DFT results

## anatase (titanium dioxide), Ge atom occupying a Ti lattice site
r2SCAN with HSE06 band edges + a polaron self-interaction correction results
remark: a charge may not be stable; such peaks were too low in GaN
PL peak position for radiative electron capture by the +1 charge state: 2.08 eV

## RP Ba₂TiO₄, stress-free, space group Cmcm, the ideal Ruddlesden-Popper cell's axes a ≤ b, single domain at 0 K and fixed strain
DFT (PBEsol) results
remark: the same calculation in r2SCAN+rVV10 missed its lab check; functionals disagree over twofold along one direction; functionals give different space groups
smallest eigenvalue of the static dielectric tensor: 21.0
intermediate principal value of the static permittivity tensor: 105
ε_static (largest eigenvalue): 171

## Rh(cyclo[CH2CHCHCHCHCH])(MeCp) adsorbed on Rh(211)
rev-vdW-DF2 results
remark: a bond is so stretched that an adsorbate may be little more than its pieces
net adsorbate charge (Bader partitioning of the electron density): -0.24 e
ΔΦ_ads at an area of 1.78 nm² per adsorbate: -0.92 eV
highest harmonic vibrational frequency of the adsorbate: 3105 1/cm

## amorphous ternary oxide containing indium and gallium in a mole ratio of 1 to 2, O atom (bonded to 3 Ga; 3.00 Å from the defect) at an O vacancy holding two H (charge +2; as one H on metal and a hydroxyl; the missing O was bonded to 1 In and 2 Ga; nearest metals Ga at 1.8 Å, In at 2.1 Å, Ga at 2.2 Å, In at 3.3 Å and Ga at 3.6 Å)
LAK on r2SCAN geometries results
remark: such values missed their lab check; a learned potential made the glass; the structure isn't a minimum in HSE06
¹⁷O quadrupole coupling constant (C_Q): 6.31 MHz

## gaseous InMe2(StBu), name: (tert-butanethiolato)dimethylindium
PBE0-D3(BJ)//ωB97X-D3(BJ) results
remark: not checked against measurements
vertical IE: 8.25 eV
IP_ad: 7.69 eV
EA (adiabatic): 0.57 eV
anion vertical detachment energy: 1.39 eV

## diamond-cubic germanium, pair made of N at a substitutional site and Si at a substitutional site, at the measured lattice, charge +1, C3v symmetry
hybrid DFT (HSE06) results
bond length r(N–Si) at the defect centre (64-site cell, one-point Brillouin-zone sampling): 1.917 angstrom

## amorphous ternary oxide containing gallium and zinc in a mole ratio of 2 to 1, Ga atom (neighbours O at 1.83, 1.85 and 1.89 Å; H at 2.00 Å; nearest metal Ga at 3.06 Å; 1.64 Å from the defect) at an O vacancy holding one H (charge 0; as H on metal; the missing O was bonded to 3 Ga; nearest metals Ga at 1.6 Å, Ga at 2.1 Å, Ga at 2.1 Å, Zn at 3.4 Å and Ga at 3.5 Å)
LAK on r2SCAN geometries results
remark: a learned potential made the glass; this form is never the stable one in HSE06
atomic s spin population ρs in the PAW sphere: 0.054 electrons
on-site p spin magnetisation within the PAW radius: 0.058 electrons
nd↑ − nd↓ in the atom's PAW sphere: 0.008 electrons

## a free-standing (100) film of 6 cation layers cut from polar orthorhombic (Pca21) Hf0.5Zr0.5O2, polar axis c, Hf and Zr in alternate planes, with 1 × (3 O replaced by 2 N) on each face per 26 Å² cell
r2SCAN+rVV10 results
remark: not checked against measurements
avg. N bond length (N CN = 4, negative polar face): 2.18 angstrom
average partial charge (Bader) of N with cation coordination number 4 at the negative polar surface: -1.72 e
avg. O bond length (O CN = 2, negative polar face): 2.01 angstrom
average partial charge (Bader) of O with cation coordination number 2 at the negative polar surface: -1.29 e

## intermediate of the gas-phase ligand exchange Al(CH3CH(CH3)O)(CH3)2 + Zn(C2H5)2 → Al(C2H5)(CH3)2 + Zn(CH3CH(CH3)O)(C2H5), singlet, with both the old and the new bonds
PW6B95-D3(BJ)//ωB97X-D3(BJ) results
remark: not checked against measurements
relative enthalpy at 298 K (vs. separated reactants): -85.3 kJ mol⁻¹

## tungsten disilicide [I4/mmm], free-standing 0.78 nm thick (001) film, 6 atomic layers, both faces Si-terminated and cut 1.29 Å above the next W layer, 300 K, current along [010]
DFT (r2SCAN) results
remark: not checked against measurements
ballistic Landauer conductance per width: 4.39 G₀/nm
Sharvin conductance per unit area: 0.436 ×10¹⁵ S/m²
per-area ballistic conductance ratio (G/A)/(G/A)_bulk: 3.39
conductivity ratio σ/σ_bulk assuming equal, constant relaxation times: 2.03

## B at the Σ5 (210)[001] symmetric tilt grain boundary in fcc Ir, interstitial, 3.03 solute atoms per nm²
PBEsol + Landauer transport results
remark: the same calculation in r2SCAN missed its lab check on pure metals' clean boundaries; may not be converged
excess specific resistance relative to the clean boundary: 0.016 fΩ m²
Sharvin-corrected specific resistance: 0.464 fΩ m²
mean reflection coefficient for electrons: 48.9 %
Landauer conductance per unit cross-sectional area: 1.054 ×10¹⁵ S/m²

## gaseous Hf(OSi(NH2)3)(MeCp)2(CH3)
ωB97X-D3(BJ) results
molecular dipole moment: 0.91 D

## the gas-phase reaction NbCl4(NEt2) → NbCl4 + NEt2
PBE0-D3(BJ) results
Nb-N bond length to the leaving ligand in the reactant: 1.887 angstrom
total Wiberg-Mayer bond order to the leaving ligand: 1.28
relaxed force constant of the bond that breaks: 424 N/m
sum of Bader atomic charges over the leaving ligand in the reactant: -0.21 e
vertical bond dissociation energy, electronic energy only: 403 kJ mol⁻¹

## clean Si(001)-(2×1) with one subsurface As atom just below the reaction site, reaction SiH3CH3(g) → SiH2CH3* + H* (dissociative adsorption) at the two atoms of one dimer (bare Si and bare Si), 2.36 nm² cell
transition-state theory on HSE06-D3(BJ)//r2SCAN+rVV10 results
remark: r2SCAN+rVV10 missed its lab check on barriers; its electronic state is in doubt
log10 of the reaction rate per free site in s⁻¹ from the gas at 1 Torr and 400 °C: 2.7
log10 of the reaction rate per free site in s⁻¹ from the gas at 1 Torr and 600 °C: 2.5
log10 of the reaction rate per free site in s⁻¹ from the gas at 1 Torr and 800 °C: 2.4
log10 of the reaction rate per free site in s⁻¹ from the gas at 1 Torr and 1000 °C: 2.4
log10 of the rate coefficient in s⁻¹ for crossing the barrier out of the adsorbed state at 400 °C: 8.8
log10 of the rate coefficient in s⁻¹ for crossing the barrier out of the adsorbed state at 600 °C: 9.6

## amorphous Si3N4 with 4.3 NH2 and 4.3 NH per nm², Mo(CO)6 adsorbed on a full inhibitor layer of butanoic acid (bound by nPrCOOH + NH2* → C4H7O2* + NH3; 4.3 per nm²), 1.16 nm² cell, gas at 10 Pa
transition-state theory on ωB97M-V//r2SCAN+rVV10 results
remark: not checked against measurements; one patch of a glass that a learned potential made; the slab has a lower form; with estimated vibrations
log10 θ_mol,eq (fractional, non-reactive) at 250 °C: -7.7

## Mo in hcp Ru at the symmetric tilt grain boundary with boundary plane (10-13) and rotation axis [1-210], one solute atom per 0.67 nm²
DFT (r2SCAN) results
remark: only its sign was checked against measurements; the host has moments that may be an artifact
ΔW_sep per solute atom (Rice-Wang), as-cleaved solute site, negative for embrittlement: 0.24 eV
W_sep(segregated) − W_sep(clean), as-cleaved solute position: 0.06 J/m2

## amorphous InGaZnO₄ generated with a cooling rate of 270 K/ps, Zn atom (bonded to 4 O; to 3 O without the defect; 3.89 Å from the defect) at interstitial H (charge -1; as H on metal; nearest metals Ga at 1.6 Å, Ga at 2.0 Å, In at 2.6 Å, Zn at 3.5 Å and Zn at 3.5 Å)
LAK on r2SCAN geometries results
remark: such values missed their lab check; a learned potential made the glass; usually not the lowest form at this charge; the sign means little, as η is near 1
electric quadrupole interaction constant C_Q(⁶⁷Zn): 30.2 MHz

## dimolybdenum carbide [Pbcn], vacancy-assisted Co migration, on Mo's site, paired with a vacancy of Mo, axes a < c < b
RPBE on r2SCAN geometries results
magnetic moment of the cobalt atom in the minimum-energy configuration: 0.0 μ_B

## aqueous-phase attack of the H₂PO₄⁻ ion that cleaves the Si–N bond of Si(NH₂)₃-N(SiH₃)₂ (a cluster representing silicon nitride), 3 further explicit waters, etchant at 1 mol/L, associative path
LC-ωPBE-D3(BJ)/SMD//B3LYP-D4 results
remark: this method missed its lab check
free energy of the pre-reaction complex with respect to the isolated reactants at 25 °C: 7.1 kJ mol⁻¹
ΔG_TS1 relative to the sum of the isolated reactants (Si–O bond making, T = 25 °C): 32.6 kJ mol⁻¹
ΔG of the first intermediate (adduct) vs. separated reactants at 25 °C: -19.0 kJ mol⁻¹
Gibbs energy ΔG of transition state 2 (transfer of hydrogen) relative to the infinitely separated reactants at 25 °C: 5.7 kJ mol⁻¹
Gibbs free energy change from the separated reactants to the second intermediate, an adduct, at 25 °C: 1.1 kJ mol⁻¹
Gibbs free energy of TS3 (Si-N bond cleavage) relative to the separated reactants at 25 °C: 7.4 kJ mol⁻¹

## gas-phase DI channel e⁻ + RhFCl₂ → 2e⁻ + RhFCl⁺ + Cl
PBE0-D3(BJ)//ωB97X-D3(BJ) results
remark: not checked against measurements; a ground state's spin is unsure
thermodynamic threshold (T = 0 K): 12.56 eV

## HexSH adsorbed on α-cristobalite SiO2(101) with 2.4 OSiMe3 and 2.4 OH per nm², coverage 0.61 per nm², intact
RPBE-D3//r2SCAN+rVV10 results
remark: not checked against measurements; one of several forms of this termination
E_ads (negative for stable adsorption): -0.59 eV

## Co [Fm-3m], free-standing 1.2 nm thick (111) film, 6 atomic layers, 300 K, current along [1-21]
r2SCAN on rescaled PBEsol geometries results
remark: not checked against measurements
Sharvin conductance per unit width with EF shifted by -0.2 eV: 17.7 G₀/nm
Sharvin conductance per unit width with EF shifted by -0.1 eV: 18.1 G₀/nm
Sharvin conductance per unit width with EF shifted by +0.1 eV: 17.5 G₀/nm
Sharvin conductance per unit width with EF shifted by +0.2 eV: 17.2 G₀/nm

## interstitial H in amorphous In-Ga-Zn oxide (In:Ga:Zn = 1:2:1), 171-atom sample no. 7
hybrid DFT (HSE06) results
remark: a learned potential made the glass; the activation energy is too high, to judge by measurements
minimax barrier for long-range diffusion starting at the lowest-energy site, charge state +1: 1.29 eV

## silicon-doped ZrO₂, monoclinic P21/c polymorph, 6.25% cation-site doping, stress-free, one quasi-random Zr30Si2O64 cell
DFT (PBEsol) results
mean static dielectric constant at fixed strain: 19.5
lowest principal static dielectric constant at constant strain: 16.8
intermediate principal low-frequency dielectric constant at constant strain, ionic plus electronic: 19.8
largest principal static dielectric constant at fixed strain: 21.8